r²SCAN run on orthorhombic Sc2Ba2Se5 [#63] finished: calculated band gap = 1.25 eV
HSE06 run on orthorhombic Cu3BaO4 [#65] finished: calculated band gap = 2.74 eV
HSE06 run on tetragonal VIn2Cd4Li5S12 [#81] finished: calculated band gap = 1.62 eV
r²SCAN run on Pd3H2 [P-3m1] finished: calculated band gap = 0.00 eV
HSE06 run on MgW2CN2 [P63/mmc] (remark: without spin-orbit coupling) finished: calculated band gap = 0.00 eV
G0W0 with spin-orbit coupling run on monoclinic ZrSe2S [#11] finished: calculated band gap = 1.49 eV
HSE06 run on orthorhombic BaB3C2N [#51] finished: calculated band gap = 0.00 eV
GW (G0W0 from r2SCAN) run on TlNdTe2 [R-3m], start: r²SCAN (remark: 4f levels left out) finished: calculated band gap = 1.48 eV
r²SCAN run on monoclinic Fe3AgS5 [#4] finished: calculated band gap = 0.75 eV
GW (G0W0 from HSE06) run on HgCd2O3 [R-3m] finished: calculated band gap = 1.72 eV
HSE06 run on trigonal Mn8Ni7O24 [#143] finished: calculated band gap = 2.38 eV
HSE06 run on trigonal FeCuO2 [#154] finished: calculated band gap = 2.05 eV; vs lab value: FeCuO2 (R-3m): band gap 1.5 eV (p-type)